DFT results

HSE06+D3(BJ) predicts that BiSb3S4Te2 [Pm] (remark: doubtful: the cell and its end members may not have kept one structure) has an energy of mixing from Bi2S2Te and Sb2S2Te in the R-3m structure of -8.204 meV/atom.